Calculated properties

[DFT (LDA)] perovskite SrTiO3, (110) film clamped to the lattice of SrNbO3, space group Cc, pseudocubic axes a ≤ b (remark: the same calculation in PBEsol on the r2SCAN+rVV10 structure missed its lab check; its symmetry isn't settled): electronic dielectric constant along a = 6.03, ε∞ (E ∥ b) = 6.03, high-frequency dielectric constant along c = 5.69
[r²SCAN+rVV10] one Cr atom on a free-standing 1H-WSe2 sheet with a WSe3 vacancy complex cut from the top side, three Se neighbours of the missing W being absent (remark: this method missed its lab check): binding energy at the most stable site, relative to the free atom (positive = bound) = 4.20 eV, ETS (through-sheet penetration, free atom = 0) = -4.06 eV, lowest-energy-site energy with respect to bulk chromium = -0.45 eV, energy at the through-sheet saddle point with respect to bulk chromium = -0.31 eV, relative energy of the deepest site (zero: adatom on pristine sheet) = -3.32 eV, energy at the through-sheet saddle point with respect to an adatom on the defect-free sheet = -3.17 eV
[DFT-HSE06] an O vacancy in amorphous In-Ga oxide (In:Ga = 1:2), 180-atom sample no. 2, Fermi level at the conduction band minimum, against ½O2 (remark: a learned potential made the glass; not checked against measurements): E_f at the most stable site (q = 0) = 2.45 eV
[PBE0-D3(BJ)//ωB97X-D3(BJ)] the gas-phase dissociative electron attachment e⁻ + PhOMe → Ph + OCH3⁻, parent molecule: anisole (remark: not checked against measurements): Eth (thermochemical, 0 K) = 2.78 eV